Computed values

crystal, symmetry, system, theory, volume [Å³ per atom]
ordered Ga0.5Al0.5BN2, "R3m, No. 160", "biaxial ε_∥ = -0.5%, (0001) plane", GGA-PBEsol, 8